Computed values

Within DFT (r2SCAN), a (110)-oriented surface of Heusler Ni2TaGa (no spin) is found to have a γ_surf of 2.1 J m⁻². A (111)-oriented surface of LiPtAl2 (Fm-3m) (another cut) was studied in r2SCAN+rVV10, where its γ_surf equals 1.5 J m⁻². Within r2SCAN+rVV10, a (001)-oriented surface of BiSCl (P2_1/m) is found to have a γ_surf of 0.2 J m⁻². A (211)-oriented surface of AcTe (Pm-3m) was studied in DFT-PBE, where its γ_surf equals 0.6 J m⁻². Within DFT (r2SCAN), the (111) surface of YSnGe (Cmcm) is found to have a γ_surf of 0.8 J m⁻². Within DFT-PBE, a (011)-oriented surface of ScGa2 (Imma) is found to have a γ_surf of 1.0 J m⁻². A (110)-oriented surface of α-cristobalite SiO2 was studied in r2SCAN+rVV10, where its γ_surf equals 2.2 J m⁻². In the lab, SiO2 (phase not stated) shows a mean surface energy of 0.287 J/m² (surface free energy in vacuo). Within DFT-PBE, a (110)-oriented surface of B2 LuPd is found to have a γ_surf of 1.1 J m⁻². Within r2SCAN+rVV10, a (11-28)-oriented surface of Sr3SbBO3 (P6_3/mmc) is found to have a γ_surf of 1.0 J m⁻². Within r2SCAN+rVV10, the (21-30) surface of ThTe (P-6m2) is found to have a γ_surf of 1.1 J m⁻². A (110)-oriented surface of CrBe (P4/mmm) (no spin) was studied in DFT-PBE, where its γ_surf equals 2.5 J m⁻². Within r2SCAN+rVV10, a (001)-oriented surface of LaSbSe (I4/mmm) is found to have a γ_surf of 0.7 J m⁻².